Measurements on TaRu (P4/mmm) find a density of 14.83 g/cm³ (L1_0). TaRu intermetallic [P4/mmm, no. 123] was studied in DFT-r2SCAN, where its density equals 14.91 g/cm³, its energy above competing phases equals 77 meV/atom, its cohesive energy equals 7.45 eV/atom and its states at Fermi level equals 0.92 per eV per atom.
Experiment gives Mo2NiB2 (Immm) a density of 8.4 g/cm³. Within DFT-r2SCAN, orthorhombic molybdenum nickel boride is found to have a density of 8.85 g/cm³, an energy above competing phases of -24 meV/atom, a cohesive energy of 6.16 eV/atom and a states at Fermi level of 0.35 per eV per atom.
Within r2SCAN+rVV10, Mg2CdTe3 [Imm2] is found to have a density of 4.46 g/cm³, an energy above competing phases of 2 meV/atom and a cohesive energy of 2.92 eV/atom.
Th3C2Br [P63/mmc] was studied in DFT-r2SCAN, where its density equals 9.92 g/cm³, its energy above competing phases equals 4 meV/atom, its cohesive energy equals 6.53 eV/atom and its states at Fermi level equals 0.63 per eV per atom.